Calculated properties

beta-Ag2Se was studied in r2SCAN meta-GGA, where its real permittivity ε′ at 633 nm equals 16 and its imaginary part of the dielectric function at 633 nm equals 6.1. Within r2SCAN meta-GGA, V3Mn2Fe (P4/mmm) is found to have a real permittivity ε′ at 633 nm of 7.6 and an imaginary part of the dielectric function at 633 nm of 20.